Simulation summary

At the GGA-PBEsol level, Sc$_3$Ni$_3$Li$_2$ZnAl$_3$ in Imm2, No. 44 shows a ΔH$_f$ of -0.47 eV atom⁻¹.
According to PET-OMat-S (machine-learned potential), Sc$_5$RhIn$_4$ in P4/mmm, No. 123 has a ΔH$_f$ of -0.56 eV atom⁻¹.
At the DFT-LDA level, AgCuAlInTe$_4$ in I$\bar{4}$, No. 82 shows a ΔH$_f$ of -0.26 eV atom⁻¹.
According to GGA-PBEsol, ordered inverse spinel zinc orthotitanate has a ΔH$_f$ of -2.17 eV atom⁻¹. When it is measured, the formation enthalpy is -1649.8 kJ/mol (tetragonal, 298 K).